r²SCAN predicts that FeRh₃Ga₂ (P4/mmm) has a ρλ product along the least favorable axis of 30.3 ×10⁻¹⁶ Ω m² and a current spin polarization of 61 %. r²SCAN gives Sc₅CoGa₂ (Pbam) a ρλ product along the least favorable axis of 61.5 ×10⁻¹⁶ Ω m². r²SCAN predicts that V₂P₅ (Pnma) has a ρλ product along the least favorable axis of 41.2 ×10⁻¹⁶ Ω m². r²SCAN gives Ag₅Zn₆Al (C2/m) a ρλ product along the least favorable axis of 10.8 ×10⁻¹⁶ Ω m². r²SCAN gives BaAu₁₀Al₂ (Fmmm) a ρλ product along the least favorable axis of 26.4 ×10⁻¹⁶ Ω m². r²SCAN predicts that Ba₄SrZn (P4/mmm) has a ρλ product along the least favorable axis of 494 ×10⁻¹⁶ Ω m². r²SCAN gives Ti₄NbRh₃ (P4/mmm) a ρλ product along the least favorable axis of 26.8 ×10⁻¹⁶ Ω m². r²SCAN predicts that PtAuSb (C2/m) has a ρλ product along the least favorable axis of 15.1 ×10⁻¹⁶ Ω m². r²SCAN gives Sr2InSn (P4/mmm) a ρλ product along the least favorable axis of 19.9 ×10⁻¹⁶ Ω m². r²SCAN predicts that Mg₃Rh₂In₇ (C2/c) has a ρλ product along the least favorable axis of 35.3 ×10⁻¹⁶ Ω m². r²SCAN gives LaRhGa₂ (P2₁/m) a ρλ product along the least favorable axis of 18.0 ×10⁻¹⁶ Ω m². r²SCAN predicts that Fe₆Ni₅Ir (Cmmm) has a ρλ product along the least favorable axis of 10.5 ×10⁻¹⁶ Ω m² and a current spin polarization of 29 %.